DFT results

r2SCAN-D4//ωB97X-D3(BJ) gives the gas-phase dissociation ZrCp2Me2 → ZrCpMe2 + Cp (remark: not checked against measurements) an energy required to break the bond at T = 0 K of 4.12 eV.